Computed values

compound  space group  theory  volume-normalized absorption cross section of a small nanosphere in water (400–700 nm) [μm²/μm³]  volume-normalized absorption cross section of a small nanosphere in water (700–1350 nm) [μm²/μm³]
MgHfCu2  Fm-3m  DFT-r2SCAN  22  5.7
Sr$_{3}$Ag$_{7}$Ga$_{2}$ intermetallic  R-3m  DFT-r2SCAN  31  3.8
Zr2Rh5ZnB2  P4/mbm  DFT-r2SCAN  12  3.9
LaIn$_{2}$Ga$_{2}$ intermetallic  I4/mmm  DFT-r2SCAN  11  3.8
Nb$_{2}$WMo$_{8}$ intermetallic  C2/m  DFT-r2SCAN  9.8  4.0
Y$_{4}$GeAs$_{2}$S  P2/m  DFT-r2SCAN  14  7.2
Hf$_{6}$MnIr$_{5}$ intermetallic  Immm  DFT-r2SCAN  14  5.9
CrRhAl$_{5}$ intermetallic  P4/mmm  DFT-r2SCAN  15  6.1
Pd7BiSb2  I4/mmm  DFT-r2SCAN  21  5.2
TiMoSb$_{4}$ (titanium molybdenum antimonide)  Cm  DFT-r2SCAN  7.9  2.7
TiFe$_{6}$Al intermetallic  P4/mmm  DFT-r2SCAN  13  3.9
YIr$_{2}$Ge$_{2}$ (yttrium iridium germanide)  I4/mmm  DFT-r2SCAN  16  5.3